{"formula": "β-Si3N4(0001) (6.0 OH/nm², 6.0 NH/nm²) after uptake of 5.3 HCl/nm²", "case": "removal of one surface atom as SiCl4(g), surface unit cell of 1.50 nm²", "xc": "RPBE//r2SCAN+rVV10", "remark": "not checked against measurements; a rebuilt layer, which a real surface needn't reach; an upper bound; the starting surface has a lower form", "lowest removal energy found among the sites, with any ligands supplied by the surface [eV]": 2.88}
{"formula": "O diffusion along the coincidence interface of Ru(0001) with β-Si3N4(0001)", "case": "matched at 25:3 surface cells, rotated by 30°, Si3N4 strained by 2.6% and 2.6%", "xc": "r2SCAN", "remark": "this method missed its lab check; an idealized interface", "migration activation energy Em of the O interstitial along [2-1-10] [eV]": 2.19, "migration activation energy Em of the O interstitial along [01-10] [eV]": 2.19}
{"formula": "Ru", "sg": "P6_3/mmc", "case": "decohesion at a (0001) layer of cobalt atoms substituting for ruthenium, 15.79 Co nm⁻² = 1 Co per 2D primitive cell, cell charge q = 0, layer spacing d = 2.13 Å at the cut, Co-bearing surface relaxed after cleavage", "xc": "r2SCAN", "E_vac − EF (of the face with Co) [eV]": 4.39}
{"formula": "silanol-terminated SiO2 (α-cristobalite, (101) face) with 4.9 single ≡Si–OH sites per nm²", "case": "O atom (in CH5O3Si; bonded to H and O; accepting an H bond from O, donating an H bond to O) of the adsorbed product of the step O-SiH2Me* + O3 → O-SiHMe(OOOH)* (earlier: SiH3Me binds at O-H and loses H as H2), adsorption density 0.61 nm⁻²", "xc": "HSE06 ΔSCF on r2SCAN+rVV10 geometries", "remark": "not checked against measurements; the product may have lower forms; less sure, as electrons probably drifted into a level that the hole pulls down", "ΔBE(O 1s) vs. O bonded to O in O3(g) [eV]": -2.21}
{"formula": "interstitial hydrogen in amorphous indium gallium zinc oxide (In:Ga:Zn = 2:3:1)", "case": "structure 2, 174 atoms per cell", "xc": "DD-PBE0 + transition-state theory with r2SCAN prefactors", "remark": "a learned potential made the glass; the activation energy is too high, to judge by measurements", "log₁₀(D₀ / cm² s⁻¹) for charge state +1, 100–400 °C": -1.7}
{"formula": "zinc blende AlAs", "sg": "F-43m", "case": "Si_Al–Si_Al complex, ground-state structure at each charge state q", "xc": "HSE06", "remark": "not checked against measurements", "relaxation volume ΔV_rel of the 0 charge state [Å^3]": -5.8, "lowest (most negative or least positive) strain derivative of the formation energy among defect orientations, (001) biaxial tension, q = 0 [meV/%]": 13, "(dE_f/dε_∥)_max over orientations, (001) biaxial strain, tension positive, q = 0 [meV/%]": 37, "minimum ∂E_form/∂ε over orientations, uniaxial tension along [110] with lateral relaxation, charge state 0 [meV/%]": -19, "dE_f/dε for uniaxial stress ∥ [110] (ε > 0 in tension, q = 0, max. over orientations) [meV/%]": 35}
{"formula": "interstitial fluorine in amorphous indium gallium zinc oxide (In:Ga:Zn = 2:2:1)", "case": "mean value over the sites", "xc": "HSE06 (relaxed in HSE06) + transition-state theory with r2SCAN prefactors", "remark": "a learned potential made the glass; not checked against measurements; a lower hop is often missed; one hop doesn't show how mobile it is", "log10(rate/s⁻¹) of the lowest-barrier F hop to a new site, q = -1, T = 100 °C": 1.1, "log10(rate/s⁻¹) of the lowest-barrier F hop to a new site, q = -1, T = 250 °C": 4.4, "log10(rate/s⁻¹) of the lowest-barrier F hop to a new site, q = -1, T = 400 °C": 6.2}
{"formula": "fluorinated monoclinic ZrO2(-111), with 18.0 F per nm²", "case": "reaction Zr* + 4 F* + 4 HCl(g) → Zr vacancy + ZrCl4(g) + 4 HF(g) at a top Zr atom (originally bonded to 6 F; already out on the surface, 6.4 Å from its lattice site), in a rebuilt form of the surface, 1.33 nm² cell", "xc": "rev-vdW-DF2//r2SCAN+rVV10", "remark": "r2SCAN+rVV10 missed its lab check on which materials etch; the surface has many rebuilt forms, and lower ones may exist; the surface is metastable, as it has a lower form", "overall reaction energy per atom removed [eV]": 2.90}